crystal & system & theory & remark & result \\
\hline
polar orthorhombic (Pca21) ZrO2 with Gd on 6.25% of the cation sites, Ge on 3.12% of the cation sites and compensating vacancies on 1.56% of the O sites & stress-free, one quasi-random Zr29Gd2GeO63 cell, uniform polarization reversal with the polar and spacer layers swapping roles & r2SCAN+rVV10 & 4f levels left out & average volume per cation in the transition-state structure 34.41 Å^3; theoretical bandgap energy (at the transition state) 4.1 eV \\
HfO$_2$ with the monoclinic P21/c structure and 6.25% cationic substitution by Ce & clamped to the polar phase's (111) plane at +3% biaxial strain, in its own lowest orientation, one quasi-random Hf30Ce2O64 cell & r2SCAN+rVV10 & - & cell volume normalized per cation site 34.12 Å^3; mean of the two in-plane normal stresses (positive in tension) 0.8 GPa \\
Ba-doped m-Hf$_{0.5}$Zr$_{0.5}$O$_2$ (P21/c), 3.12 cat% Ba, with 1.56% compensating O vacancies & clamped to the polar phase's (001) plane at -1% biaxial strain, in its own lowest orientation, one quasi-random Zr16Hf15BaO63 cell & r2SCAN+rVV10 & - & cell volume normalized per cation site 34.26 Å^3; mean of the two in-plane normal stresses (positive in tension) -4.8 GPa \\
Ca-doped t-Hf$_{0.5}$Zr$_{0.5}$O$_2$ (P42/nmc) with 3.12% cation substitution, 1.56% charge-compensating and 3.12% uncompensated O vacancies per O site & stress-free, one quasi-random Zr16Hf15CaO61 cell & r2SCAN+rVV10 & - & cell volume normalized per cation site 33.23 Å^3 \\
HfO$_2$ with the monoclinic P21/c structure and 6.25% cationic substitution by Si & clamped to the polar phase's (001) plane at -1% biaxial strain, in its own lowest orientation, one quasi-random Hf30Si2O64 cell & r2SCAN+rVV10 & the monoclinic phase is strongly distorted & cell volume normalized per cation site 33.98 Å^3; mean of the two in-plane normal stresses (positive in tension) -1.1 GPa \\
Y-substituted polar orthorhombic Hf$_{0.5}$Zr$_{0.5}$O$_2$ with Y on 6.25% of cation sites and 1.56% of the O sites vacant to compensate it & (001) film at 0% biaxial strain, one quasi-random Hf15Zr15Y2O63 cell & r2SCAN+rVV10 & - & cell volume normalized per cation site 33.86 Å^3; average polar anion displacement relative to the fluorite structure 0.272 Å; mean of the two in-plane normal stresses (positive in tension) 0.0 GPa \\
polar orthorhombic (Pca21) HfO2 with Fe on 12.5% of the cation sites and compensating vacancies on 3.12% of the O sites & stress-free, one quasi-random Hf28Fe4O62 cell, uniform polarization reversal through the tetragonal structure & r2SCAN+rVV10 & - & average volume per cation in the transition-state structure 32.98 Å^3; theoretical bandgap energy (at the transition state) 1.9 eV \\
Al,F-codoped polar orthorhombic ZrO$_2$ (Pca2₁) with Al on 3.12% of cation sites and F on 1.56% of anion sites & stress-free, one quasi-random Zr31AlO63F cell & r2SCAN+rVV10 & - & cell volume normalized per cation site 33.83 Å^3; average polar anion displacement relative to the fluorite structure 0.269 Å \\
polar orthorhombic (Pca21) ZrO2 with Ti on 6.25% of the cation sites & (001) film at +2% biaxial strain, one quasi-random Zr30Ti2O64 cell & r2SCAN+rVV10 & - & cell volume normalized per cation site 34.64 Å^3; average polar anion displacement relative to the fluorite structure 0.237 Å; mean of the two in-plane normal stresses (positive in tension) 6.9 GPa \\
polar orthorhombic (Pca21) HfO2 with Ba on 3.12% of the cation sites and compensating vacancies on 1.56% of the O sites & (111) film at -2% biaxial strain, one quasi-random Hf31BaO63 cell, uniform polarization reversal through the tetragonal structure & r2SCAN+rVV10 & the tetragonal structure is no minimum here, so the path may pass by others & average volume per cation in the transition-state structure 33.10 Å^3; theoretical bandgap energy (at the transition state) 4.1 eV \\
Hf$_{0.5}$Zr$_{0.5}$O$_2$:Ce (Pca2₁, Ce on 9.38% of cation sites) & stress-free, one quasi-random Zr15Hf14Ce3O64 cell & r2SCAN+rVV10 & - & cell volume normalized per cation site 34.26 Å^3; average polar anion displacement relative to the fluorite structure 0.272 Å \\
wz-AlN with a cation-site Sc concentration of 50% & (0001) film at 0% biaxial strain, one quasi-random Al24Sc24N48 cell, lowest unconstrained path found for polarization reversal in 48 formula units & r2SCAN+rVV10 & - & average volume per cation in the transition-state structure 23.51 Å^3; c/a ratio at the transition state 1.400; theoretical bandgap energy (at the transition state) 2.1 eV \\
wurtzite Al$_{0.75}$Sc$_{0.25}$N:Mg (6.25% of cation sites) with compensating N vacancies (2.08% of N sites) & stress-free, one quasi-random Al33Sc12Mg3N47 cell & r2SCAN+rVV10 & - & cell volume normalized per cation site 22.79 Å^3; unit-cell c/a ratio 1.537; average internal cell parameter u, in units of c 0.3983 \\
polar orthorhombic (Pca21) Hf0.5Zr0.5O2 with Ga on 6.25% of the cation sites and compensating vacancies on 1.56% of the O sites & (001) film at -1% biaxial strain, one quasi-random Hf15Zr15Ga2O63 cell, uniform polarization reversal with oxygen crossing the cation planes, through Pbcm & r2SCAN+rVV10 & - & average volume per cation in the transition-state structure 32.36 Å^3; theoretical bandgap energy (at the transition state) 3.8 eV \\
polar orthorhombic (Pca21) HfO2 with Gd on 6.25% of the cation sites and compensating vacancies on 1.56% of the O sites & stress-free, one quasi-random Hf30Gd2O63 cell, uniform polarization reversal with oxygen crossing the cation planes, through Pbcm & r2SCAN+rVV10 & 4f levels left out & average volume per cation in the transition-state structure 32.86 Å^3; theoretical bandgap energy (at the transition state) 3.8 eV \\
vacancy-compensated antipolar Pbca-ZrO$_2$ (12.5 cation% La, 6.25 cation% Ce, 3.12% of O sites vacant) & stress-free, one quasi-random Zr26La4Ce2O62 cell & r2SCAN+rVV10 & the antipolar phase is strongly distorted & cell volume normalized per cation site 35.49 Å^3 \\